Computed values

formula & symmetry & case & theory & remark & surface energy [J/m^2] \\
\hline
TaNb2VC2 & P3m1 & (11-20) surface, 7.7 Å film & HSE & doubtful: it includes the strain energy of another functional's geometry & 3.40 \\